First-principles data

crystal & theory & remark & ZPE-uncorrected reaction energy (electronic energies only) [eV] & free energy of reaction, ΔGr, at 200 °C and a partial pressure of 1 bar for each gas [eV] & free energy of reaction, ΔGr, at 300 °C and a partial pressure of 1 bar for each gas [eV] & free energy of reaction, ΔGr, at 400 °C and a partial pressure of 1 bar for each gas [eV] \\
\hline
reaction Pt(MeCp)(CH3)3(g) + 26 O3(g) → Pt(s) + 9 CO2(g) + 26 O2(g) + 8 H2O(g) & rev-vdW-DF2 & this method missed its lab check, putting depositions too far uphill & -89.12 & -99.44 & -101.69 & -103.88 \\